{"formula": "alpha-Al2O3", "case": "Si substituting for Al next to Si substituting for Al, charge +1, spin 1/2, about C1 symmetry, nucleus: O with 1 Si at 1.73 Å and 3 Al at 1.89 to 2.07 Å, 1.73 Å from the atom with the most spin", "xc": "HSE", "remark": "this charge is never the stable one", "principal component of A(¹⁷O) with the smallest absolute value [MHz]": -84.5, "oxygen-17 hyperfine interaction tensor eigenvalue with the middle absolute value [MHz]": -85.0, "¹⁷O HFC principal value A_ii (greatest in magnitude) [MHz]": -109, "core contribution to the ¹⁷O Fermi contact term [MHz]": 4.58}
{"formula": "α-cristobalite SiO2(101) with 4.9 single silanols per nm²", "case": "C atom (in C4H13N2OV; bonded to 3 H and N; one of 4 alike) of the adsorbed product of the step O-V(NMe2)3* + H2O → O-V(NMe2)2(OH)* + HNMe2 (earlier: V(NMe2)4 binds at O-H and loses NMe2 as HNMe2), coverage 0.61 per nm²", "xc": "r2SCAN+rVV10", "remark": "the product may have lower forms", "shortest C–H bond [angstrom]": 1.09, "max. C-H bond distance [angstrom]": 1.10, "C–N bond length [angstrom]": 1.45, "vertical position with respect to the top non-H surface atom prior to adsorption [angstrom]": 1.8}
{"formula": "surface reaction Ir(CH2CHCH2)(CO)3_ads → Ir(CH2CHCH)(CO)3_ads + H_ads on Ir(111) with 5.6 × 10¹⁴ cm⁻² of preadsorbed CO", "case": "lateral cell area: 1.61 nm²", "xc": "rev-vdW-DF2", "remark": "this method missed its lab check on clean surfaces' barriers; the barrier may be far too high, as the path may not begin at the reactant's lowest pose", "E_a,app (from the gas-phase reactant) [eV]": -2.38, "change in transition-state energy from the clean surface, with both energies relative to the gas [eV]": 0.87}
{"formula": "the first transition state in the aqueous cleavage of the Si-C bond of SiF3-CH3 (a cluster model of a low-k organosilicate) by water", "case": "6 further explicit waters, in pure water, associative path; at this point: Si-O forms", "xc": "B3LYP-D4/C-PCM", "Si–C distance to the leaving group [angstrom]": 1.823, "imaginary-mode frequency ν_i (magnitude) [cm^-1]": 64, "silicon–oxygen separation along the forming bond [angstrom]": 2.910, "entering group–reaction centre–leaving group angle [deg]": 79}
{"formula": "gas-phase reaction Al(CH3CH(CH3)O)(CH3)2 + Si(NH2)(OSiH3)3 → Al(NHSi(OSiH3)3)(CH3)2 + CH3CH(CH3)OH", "case": "second reactant: a molecular model of an amino group on oxide; surface modeled: silicon oxynitride", "xc": "ωB97M-V//ωB97X-D3(BJ)", "remark": "not checked against measurements; the pair has a much lower bound form, so the molecule may stay on the site instead; the new group bends back onto the metal, which a surface may not allow", "ΔH_rxn at 298 K [kJ/mol]": 14.9, "reaction free energy ΔG at 100 °C and 1 bar [kJ/mol]": 30.0, "reaction free energy ΔG at 200 °C and 1 bar [kJ/mol]": 33.1, "reaction free energy ΔG at 300 °C and 1 bar [kJ/mol]": 36.0, "reaction free energy ΔG at 400 °C and 1 bar [kJ/mol]": 38.8}
{"formula": "the gas-phase ion-pair formation e⁻ + LaCl3(PMe3) → LaCl3⁻ + PMe3⁺ + e⁻", "xc": "PBE0-D3(BJ)//ωB97X-D3(BJ)", "remark": "not checked against measurements", "reaction threshold energy from thermochemistry at 0 K [eV]": 7.45}
{"formula": "Ga-N bond breaking by H2SO4(aq) in GaN modeled as a Ga(OH)2(H2O)-NHGa(OH)2(H2O) cluster", "case": "1 M pre-complexed etchant, +3 explicit H2O, new metal-ligand bond forms first", "xc": "LC-ωPBE-D3(BJ)/SMD//B3LYP-D4", "remark": "this method missed its lab check; the metal has fewer neighbors than in many solids, so may react far more easily than its film; the metal may hold too few waters; ωB97M-V's barriers on metals are below measured ones; forms with a further bridge, which can be much lower, were left out", "Gibbs free energy of activation ΔG‡ at 25 °C for the greatest climb from the reactants or any previously reached minimum [kJ/mol]": 76.6, "decadic logarithm of the Eyring–Polanyi rate per bond in s⁻¹ at 25 °C with the pre-formed etchant complex at 1 mol dm⁻³": -0.6}
{"formula": "amorphous indium gallium zinc oxide with an atomic ratio of In:Ga:Zn = 3:2:1", "case": "Ga atom (with a share of the trapped electrons; neighbours O at 1.87, 1.93, 1.98 and 2.24 Å; nearest metal In at 2.58 Å; 1.64 Å from the defect) at an O vacancy (charge 0; the missing O was bonded to 1 In, 2 Ga and 1 Zn; nearest metals In at 1.6 Å, Ga at 1.6 Å, Ga at 2.7 Å, Zn at 3.1 Å and Ga at 3.2 Å)", "xc": "HSE06 ΔSCF on r2SCAN geometries", "remark": "not checked against measurements; a learned potential made the glass; the structure isn't a minimum in HSE06", "Ga 2p BE shift vs. mean Ga BE of the defect-free film [eV]": -0.73}